Computed values

Q: What does DFT (PBEsol) give for triclinic Mg2CdZnTe4 in P1, no. 1 (remark: doubtful: it includes the strain energy of another functional's geometry)?
A: The energy relative to the Pm order with 46% unlike pairs is 0.443 meV/atom.

Q: What does MACE-MPA-0 (machine-learned potential) give for monoclinic Cd8Se3Te5 in Pm, no. 6 (Pm ordering, 50% unlike pairs)?
A: The energy relative to the Pm order with 46% unlike pairs is -3.040 meV/atom.

Q: What does rigid-ion Morse (force field) give for monoclinic Mg3Zn5O8 in Pm, no. 6 (Pm ordering, 54% unlike pairs)?
A: The energy relative to the Pm order with 46% unlike pairs is -0.652 meV/atom.